ZrSiO₄ (space group I4₁/amd), P incorporated on the Si sublattice (P_Si), charge -1
functional: DFT (r2SCAN)
remark: such values missed their lab check, which had only other elements
initial-state Zr 3d core-level binding energy shift relative to the pristine crystal for an atom 2.9 Å from the defect center: -0.18 eV
initial-state Zr 3d core-level binding energy shift relative to the pristine crystal for an atom 3.2 Å from the defect center: -0.74 eV
initial-state Zr 3d core-level binding energy shift relative to the pristine crystal for an atom 3.4 Å from the defect center: -0.21 eV
initial-state Zr 3d core-level binding energy shift relative to the pristine crystal for an atom 4.1 Å from the defect center: -0.99 eV
initial-state Zr 3d core-level binding energy shift relative to the pristine crystal for an atom 5.1 Å from the defect center: -0.49 eV